DFT results

[r2SCAN] Mn3WO6 (R-3, rhombohedral): magnetisation with spins free to turn = 0.00 T, lead of the lowest order, collinear or not, over parallel spins = 34 meV per magnetic atom
[r2SCAN+U] Mg2VO3 (P-3m1, trigonal): magnetisation with spins free to turn = 0.00 T, lead of the lowest order, collinear or not, over parallel spins = 282 meV per magnetic atom
[r2SCAN] Mn3Ir (P63/mmc, hexagonal): magnetisation with spins free to turn = 0.00 T, lead of the lowest order, collinear or not, over parallel spins = 390 meV per magnetic atom